Calculated properties

| crystal | symmetry | case | method | remark | result |
|---|---|---|---|---|---|
| Cu1 In1 Si1 Te4 | I4̄ | - | TPSS | - | formation energy from the elements -0.13 eV per atom |
| Cl2 H1 K1 | R3̄m | - | DD-r2SCANH | - | theoretical energy gap 9.22 eV |
| Cu2 Sc2 Zn1 | Immm | - | HSE06 | doubtful: it includes the strain energy of another functional's geometry | formation energy from the elements -0.27 eV per atom |
| C4 Hf1 Si1 Ti2 | P3m1 | +1.6% biaxial strain parallel to (0001) | LDA | - | theoretical energy gap 0.70 eV |
| Cd1 Cu1 Ga1 S3 | Cm | - | LDA | doubtful: it includes the strain energy of another functional's geometry | formation energy from the elements -0.66 eV per atom |
| Cs2Cu2Cl2IBr | Amm2 | - | r2SCAN | - | lowest optical phonon frequency at Γ (imaginary shown as negative) 37.08 cm⁻¹ |
| Cl2 Ga1 I1 | C2/m | - | LDA | without LO-TO splitting | highest Γ-point phonon frequency 412 cm⁻¹ |
| ordered PbSe₀.₈Te₀.₂ | R3m | - | PET-OMat-S (machine-learned potential) | - | c11 42.68 GPa; c12 44.03 GPa; c13 3.87 GPa; c33 7.80 GPa; c44 8.66 GPa |
| As1 Ba2 Ca1 Na3 P2 | Amm2 | at the lattice parameters of Na₃Ba₂CaP₂Sb | r2SCAN | - | theoretical energy gap 1.60 eV |
| barium metatantalate | Pbam | - | r2SCAN | - | average electron effective mass 2.66 m₀ |
| Au1 Bi3 O6 | P2/m | - | LAK | doubtful: it includes the strain energy of another functional's geometry | formation energy from the elements -1.09 eV per atom |
| Bi1 Cu1 Hf1 S4 | Imma | - | PBEsol | - | theoretical energy gap 0.28 eV |
| Sc2Te3 | C2/c | at 6 GPa | PET-OMAD-S (machine-learned potential) | - | lowest optical phonon frequency at Γ (imaginary shown as negative) 38.01 cm⁻¹ |
| C40 vanadium disilicide | P6₂22 | +2% equibiaxial strain in (112̄0), other strain components zero | HSE06 | without LO-TO splitting | highest Γ-point phonon frequency 417 cm⁻¹ |
| β-hafnium molybdate | C2/c | +2% biaxial strain parallel to (001) | r2SCAN | without LO-TO splitting | highest Γ-point phonon frequency 1027 cm⁻¹ |
| Ga2 Ge1 O4 | Ama2 | -1% biaxial strain parallel to (010) | r2SCAN | - | longest Ga–neighbour distance in the first coordination sphere 1.889 Å; (010) out-of-plane strain 0.840 % |
| Al2 Se5 | I4/m | -0.5% biaxial strain parallel to (001) | PBEsol+D3(BJ)-ATM | - | static dielectric constant ε0 20.3 |
| Mo1 N2 Zr1 | Pmmn | - | LDA | - | density of electronic states g(E) within roughly 0.2 eV on either side of the Fermi level 0.542 states/eV per atom |
| argon | Pm3̄n | - | LDA | without LO-TO splitting | highest Γ-point phonon frequency 162 cm⁻¹ |
| TiNbAl2 | P4/mmm | - | LDA | - | density of electronic states g(E) within roughly 0.2 eV on either side of the Fermi level 0.627 states/eV per atom; mean carrier speed at the Fermi energy 4.623 10⁵ m/s |
| Ni3Cu2 | R-3m | at 8 GPa | PBEsol | - | density of electronic states g(E) within roughly 0.2 eV on either side of the Fermi level 1.124 states/eV per atom; near-EF spin polarization -58.17 %; largest local magnetic moment (spin contribution) 0.501 μ_B |
| P2 Ru2 Y1 | I4/mmm | - | SevenNet-0 (machine-learned potential) | - | formation energy from the elements -1.06 eV per atom |
| BaIrTe | P-6m2 | - | PET-OMat-S (machine-learned potential) | - | lowest optical phonon frequency at Γ (imaginary shown as negative) 25.95 cm⁻¹ |
| Au1 In2 Zr1 | P4/mmm | - | HSE06 | - | volume per atom 20.6 Å³/atom |